Simulation summary

formula	space group	theory	result
Ba3FeSb2O6	#164	CHGNet 0.3.0 (machine-learned potential)	GH 13.79 GPa; Hill Young's modulus EH 37.64 GPa; elastic stiffness c11 73.08 GPa; elastic stiffness c12 42.86 GPa; elastic stiffness c13 29.18 GPa; elastic stiffness c33 71.78 GPa
Ru2IrO6	#164	HSE06	average volume per atom 9 Å3/atom
Co2WSi2	#139	PBEsol	average volume per atom 12 Å3/atom
V3SnO8	#3	HSE06	max. atomic spin moment ms 1.051 μ_B